First-principles data

| crystal | symmetry | system | theory | remark | result |
|---|---|---|---|---|---|
| monoclinic gallium(III) oxide | - | H_i–N_O center, at the O site with 3 Ga neighbors (average distance 1.91 Å), spin moment 1 μB in the +3 charge state and 0 μB in the +2 charge state, with the +2 charge state in a metastable structure | DFT-HSE06 | the pair isn't bound at some charges; the host also self-traps holes; such barriers missed their lab check, and real ones can be far lower | classical capture barrier from the configuration-coordinate curves (hole capture at charge +2) 0.00 eV; Marcus capture barrier (hole capture at charge +2) 0.01 eV |
| hafnia | Pca21 | Sr_Hf, net spin moment: 2 μB for charge +2, 1 μB for charge +1, metastable defect configuration for charge +1 | DFT-HSE06 | the same atoms are lower as another defect; from an extrapolated curve; such barriers missed their lab check, and real ones can be far lower | classical capture barrier from the configuration-coordinate curves (hole capture at charge +1) 0.08 eV; Marcus capture barrier (hole capture at charge +1) 0.09 eV |
| wurtzite GaN | P63mc | K on Ga's site, net spin 1 μB at charge +1 and 2 μB at charge 0 | DD-r2SCAN | the spin is unsure; may be a broken-symmetry spin state; the carrier's state changes on the way, so the curve is extrapolated; from an extrapolated curve; such barriers missed their lab check, and real ones can be far lower | classical capture barrier from the configuration-coordinate curves (electron capture at charge +1) 1.63 eV |
| alpha-quartz silica | P3221 | Zr_Si–As_Si center, net spin moment: 1 μB for charge 0, 0 μB for charge -1 | DD-r2SCAN | one charge is never the lowest (negative U); such barriers missed their lab check, and real ones can be far lower | classical capture barrier from the configuration-coordinate curves (electron capture at charge 0) 1.07 eV; Marcus capture barrier (electron capture at charge 0) 0.97 eV; Marcus capture barrier (hole capture at charge -1) 1.21 eV |
| sapphire (aluminum oxide) | - | Pt_Al, net spin moment: 1 μB for charge 0, 2 μB for charge -1 | DFT-HSE06 | such barriers missed their lab check, and real ones can be far lower | classical capture barrier from the configuration-coordinate curves (electron capture at charge 0) 0.38 eV; Marcus capture barrier (electron capture at charge 0) 0.42 eV; Marcus capture barrier (hole capture at charge -1) 1.42 eV |
| diamond cubic silicon | Fd-3m | F_i–Sn_Si center, net spin moment: 1 μB for charge 0, 0 μB for charge -1, metastable defect configuration for charge 0 | DD-r2SCAN | one charge is never the lowest (negative U); from an extrapolated curve; such barriers missed their lab check, and real ones can be far lower | classical capture barrier from the configuration-coordinate curves (electron capture at charge 0) 0.78 eV; classical capture barrier from the configuration-coordinate curves (hole capture at charge -1) 0.05 eV |
| zircon (ZrSiO4) | - | v_O, net spin moment: 0 μB for charge +2, 1 μB for charge +1 | DFT-r2SCAN | one charge is never the lowest (negative U); one vibration describes it poorly; such barriers missed their lab check, and real ones can be far lower | classical capture barrier from the configuration-coordinate curves (hole capture at charge +1) 0.02 eV; Marcus capture barrier (hole capture at charge +1) 0.04 eV |
| HZO | Pc | H_i–C_O center, O site, 2 Hf + 2 Zr neighbours at a mean 2.19 Å, net moment 1 μB at charge 0 and 0 μB at charge -1, metastable form at charge 0 | DFT-HSE06 | one charge is never the lowest (negative U); the host also self-traps holes; from an extrapolated curve; such barriers missed their lab check, and real ones can be far lower | classical capture barrier from the configuration-coordinate curves (hole capture at charge -1) 0.64 eV |
| rutile titanium dioxide | P42/mnm | Os_Ti, net spin moment: 2 μB for charge +2, 3 μB for charge +1 | DFT-HSE06 | depends on the cell's size; the host also self-traps holes; from an extrapolated curve; such barriers missed their lab check, and real ones can be far lower | classical capture barrier from the configuration-coordinate curves (hole capture at charge +1) 0.10 eV |
| monoclinic ZrO2 | P21/c | interstitial N, net spin 0 μB at charge +5 and 1 μB at charge +4, in a metastable form at charge +5 | DD-r2SCAN | a lower electronic state was found; one charge is never the lowest (negative U); an unsure charge correction; the host also self-traps holes; such barriers missed their lab check, and real ones can be far lower | classical capture barrier from the configuration-coordinate curves (hole capture at charge +4) 0.20 eV; Marcus capture barrier (hole capture at charge +4) 0.16 eV |
| zinc-blende CdTe | F-43m | Os on Cd's site, net spin 2 μB at charge 0 and 3 μB at charge -1 | DD-r2SCAN | the spin is unsure; a lower electronic state was found; from an extrapolated curve; such barriers missed their lab check, and real ones can be far lower | classical capture barrier from the configuration-coordinate curves (hole capture at charge -1) 2.01 eV |
| InGaZnO4 | P2/m | Al on Zn's site next to interstitial O, with its cations ordered, net spin 1 μB at charge 0 and 0 μB at charge -1 | DFT-r2SCAN | one charge is never the lowest (negative U); from an extrapolated curve; such barriers missed their lab check, and real ones can be far lower | classical capture barrier from the configuration-coordinate curves (hole capture at charge -1) 0.00 eV |
| ZB gallium arsenide | - | v_As–Sn_Ga center, net spin moment: 1 μB for charge +1, 0 μB for charge 0, metastable defect configuration for charge +1 | DFT-r2SCAN | one charge is never the lowest (negative U); one vibration describes it poorly; such barriers missed their lab check, and real ones can be far lower | classical capture barrier from the configuration-coordinate curves (electron capture at charge +1) 0.06 eV |
| 4H-silicon carbide | - | v_Si–C_Si center, hk configuration on Si sites, total magnetic moment 3 μ_B for q = -1 and 2 μ_B for q = -2 | HISS | the spin is unsure; from an extrapolated curve; such barriers missed their lab check, and real ones can be far lower | classical capture barrier from the configuration-coordinate curves (electron capture at charge -1) 0.18 eV |
| zinc-blende InP | F-43m | Re on In's site, net spin 1 μB at charge +1 and 0 μB at charge 0 | DD-r2SCAN | such barriers missed their lab check, and real ones can be far lower | classical capture barrier from the configuration-coordinate curves (electron capture at charge +1) 1.39 eV; Marcus capture barrier (electron capture at charge +1) 1.57 eV; Marcus capture barrier (hole capture at charge 0) 0.67 eV |
| periclase (magnesium oxide) | - | Ga_Mg, net spin moment: 0 μB for charge +1, 1 μB for charge 0 | DFT-HSE06 | one charge is never the lowest (negative U); from an extrapolated curve; such barriers missed their lab check, and real ones can be far lower | classical capture barrier from the configuration-coordinate curves (electron capture at charge +1) 0.14 eV; Marcus capture barrier (electron capture at charge +1) 0.16 eV |